Computed values

compound, symmetry, case, method, average DOS within approximately ±0.4 eV of the Fermi level [states/eV per atom]
Pd7ZnAs2Te2, C2/m, "In dopant on a Pd site (In_Pd) (6-fold site), on 1 of 28 sublattice sites", DFT-HSE06, 0.320